{"compound": "MgTe", "space_group": "R-3m", "method": "r2SCAN+D3(BJ)", "lattice constant a [Å]": 4.618, "lattice constant c [Å]": 21.31, "density [g/cm³]": 3.846, "mean distance to the nearest neighbour [Å]": 2.779, "measured": "MgTe (wurtzite, P63mc): density 3.85 g/cm³"}
{"compound": "PbGe6Si", "space_group": "P3m1", "method": "hybrid DFT (HSE06)", "remark": "doubtful: it includes the strain energy of another functional's geometry", "formation energy [eV per atom]": 0.15}